Q: What does DFT-r2SCAN give for Nb5Al3 [I4/mcm]?
A: The imaginary part of the dielectric constant due to interband transitions at 0.5 eV is 82, the imaginary part of the dielectric constant due to interband transitions at 0.75 eV is 48, the imaginary part of the dielectric constant due to interband transitions at 1 eV is 39, the imaginary part of the dielectric constant due to interband transitions at 1.25 eV is 34, the imaginary part of the dielectric constant due to interband transitions at 1.5 eV is 30 and the imaginary part of the dielectric constant due to interband transitions at 2 eV is 24.

Q: What does r2SCAN+rVV10 give for triclinic Bi1 Cl8 Ge2 K1 [P-1]?
A: The mean net atomic charge of K from Bader analysis is 0.87 e, the mean net atomic charge of Bi from Bader analysis is 1.77 e, the mean net atomic charge of Ge from Bader analysis is 1.20 e and the mean net atomic charge of Cl from Bader analysis is -0.63 e.

Q: What does r2SCAN+rVV10 give for monoclinic Ni1 Pd1 Te4 [P2/m]?
A: The elastic stiffness C46 is -13.1 GPa.

Q: What does r2SCAN+rVV10 give for MgCdTe2 [Pmc21]?
A: The slope of Eg versus pressure is 88.3 meV/GPa, the calculated V(dE_g/dV) is -3.56 eV, the calculated volume deformation potential of the minimum direct band gap is -3.56 eV and the B is 40.3 GPa.

Q: What does DFT-r2SCAN give for monoclinic F8 K1 Tl2 [C2/m]?
A: The Js is 0.076 T.

Task: estimate the DFT-r2SCAN result for tetragonal Ir4 La2 Sb3 Sc1 [P-4m2].
Answer: ρλ figure of merit along the worst transport axis 29.4 ×10⁻¹⁶ Ω m²

Q: What does r2SCAN+rVV10 give for C13H14N6O2 [P-1]?
A: The C 2p orbital occupancy per atom is 2.7, the occupied C 2p band center relative to the valence band maximum is -5.17 eV, the H 1s orbital occupancy per atom is 0.7, the occupied H 1s band center relative to the valence band maximum is -5.57 eV, the O 2p orbital occupancy per atom is 4.5 and the occupied O 2p band center relative to the valence band maximum is -3.85 eV.

Q: What does r2SCAN shifted to the HSE06 gap give for monoclinic copper(II) hexafluorozirconate (CuZrF6) [C2/m]?
A: The absorption threshold for vertical transitions at α = 1 μm⁻¹ is 4.82 eV, the calculated absorption onset relative to the band gap is 0.04 eV, the absorption threshold for vertical transitions at α = 10 μm⁻¹ is 6.62 eV, the direct-transition absorption coefficient α(589 nm) is 0.00 per μm and the η_max of an ideal 0.5 μm thick solar cell (direct transitions only) is 0.0 %.

Q: What does DFT-r2SCAN give for GdRh2Si2 [I4/mmm]?
A: The largest spin magnetic moment in an atom-centered sphere is 7.14 μ_B.

Q: What does r2SCAN+rVV10 give for Rb2(O2)Br2 [P-3m1]?
A: The minimum O–O interatomic distance is 1.21 Å and the shortest Rb–Br bond length is 3.37 Å.

Task: estimate the r2SCAN shifted to the HSE06 gap result for cubic H6 Mn1 Na1 Sr2 [Fm-3m].
Answer: absorption threshold for vertical transitions at α = 10 μm⁻¹ 3.88 eV, direct-transition absorption coefficient α(589 nm) 0.00 per μm and η_max of an ideal 0.5 μm thick solar cell (direct transitions only) 2.2 %

Q: What does DFT-HSE06 give for tetragonal Au1 In3 Rh4 [P4/mmm]?
A: The calculated bandgap is 0.00 eV.